Computed values

* RuCl4 on the (0001) surface of ruthenium precovered with 4.9 C2H5 species per nm², surface cell area 1.02 nm²: optB88-vdW//rev-vdW-DF2 (remark: the same calculation in rev-vdW-DF2 missed its lab check on clean surfaces; the layer rearranges into a higher form than its reference, and a lower one may exist; the layer has a lower arrangement that the search missed; the search may have missed a lower arrangement of the layer) adsorption energy E_ads (negative = bound) -4.26 eV
* Ga-Zn-O in the amorphous phase (Ga:Zn at. ratio 5:1), Ga atom (bonded to 4 O; 2.70 Å from the defect) at an O vacancy with one H 2.9 Å away (charge -1; as H on metal; the missing O was bonded to 3 Ga; the metals nearest to the vacant site are Ga at 1.6 Å, Ga at 1.6 Å, Ga at 2.1 Å, Ga at 3.4 Å and Ga at 3.4 Å): r2SCAN meta-GGA (remark: such values missed their lab check; a learned potential made the glass; metals trap two of the electrons; the sign means little, as η is near 1) C_Q(⁷¹Ga) -28.3 MHz, electric field gradient asymmetry parameter 0.92
* O interstitial in an amorphous In-Ga mixed oxide (In:Ga = 3:1 by moles of metal), site whose q = 0 optimized structure is a peroxide, cation distances 2.04 Å (Ga) and 2.14 Å (In) for one O, 2.16, 2.32 and 2.40 Å (all In) for the other, n-type limit with EF at the CBM, ½O2 reservoir: DD-PBE0 (remark: a learned potential made the glass; not checked against measurements, and a related check on crystals missed; one site in one model; includes a lasting rearrangement of the glass) defect formation energy, q = -2 -0.69 eV
* C on Si's site near the interface of nitrided SiO2 on the polar faces of 4H-SiC, 0.9 Å into the amorphous SiO2 from interface 2, the C face, (000-1), of 4H-SiC against nitrided SiO2, at a site bonded to 1 C + 3 O, Fermi level at the VBM of 4H-SiC, against graphite and Si: r2SCAN meta-GGA (remark: one site in one model; includes a wider rearrangement of the stack; not checked against measurements) formation energy (q = 0) 5.05 eV